Calculated properties

Q: What does r2SCAN give for H impurity at the Sigma 3 (112) symmetric tilt boundary about [11̄0] in bcc W (most energetically favourable site, 1 impurity atom per 0.74 nm²)?
A: The closest H-W separation at the solute atom is 1.96 Å, the H solute charge from Bader analysis is -0.49 e and the Voronoi cell volume of the H solute is 9.1 Å^3.